DFT results

* Au₈Zn₂Sn (C2/m), (1 0 0) surface plane, slab thickness = 14.1 Å: DFT-r2SCAN average nearest-neighbour interatomic distance 2.653 Å, separation of the film's two opposite outermost atomic planes 12.69 Å, shortest interatomic distance d_min 2.490 Å
* Zr₄C₂TeSe (P6̄m2), (112̄0) surface plane, slab thickness = 6.9 Å: DFT-r2SCAN average nearest-neighbour interatomic distance 2.383 Å, separation of the film's two opposite outermost atomic planes 6.559 Å, shortest interatomic distance d_min 2.212 Å
* Pb₃Sn₃SeTe₅ (P2/m), (1 1 0) surface plane, slab thickness = 11.6 Å: DFT-r2SCAN average nearest-neighbour interatomic distance 2.983 Å, separation of the film's two opposite outermost atomic planes 10.54 Å, shortest interatomic distance d_min 2.749 Å
* Zr₃NbN₄ (R3̄m), (112̄0) surface plane, slab thickness = 8.0 Å: DFT-r2SCAN average nearest-neighbour interatomic distance 2.157 Å, separation of the film's two opposite outermost atomic planes 6.294 Å, shortest interatomic distance d_min 2.062 Å